{"compound": "Zr₈Pd₃Zn(100)", "space_group": "P4/mmm, No. 123", "system": "top layer a half-occupied layer of Zr₄Pd₂, then Zr₄PdZn", "method": "r2SCAN", "Δz of surface Zr (positive away from the slab center) [Å]": -0.24, "Δz of surface Pd (positive away from the slab center) [Å]": -0.22}
{"compound": "CrAsO₄(010)", "space_group": "Pnma, No. 62", "system": "top layer a half-occupied layer of Cr, then O", "method": "r2SCAN+U", "Δz of surface Cr (positive away from the slab center) [Å]": -0.31}